First-principles data

Crystal & Symmetry & Case & Theory & Remark & D(E) averaged from about 0.2 eV below to about 0.2 eV above EF [states/eV per atom] \\
\hline
ordered Zr0.5Ti0.5Te2 & P2/m, no. 10 & biaxial ε∥ = -1.2%, (100) plane & HSE06+D3(BJ) & doubtful: the average over energy may be far from the value at the Fermi level itself, and can even change the other way & 0.208 \\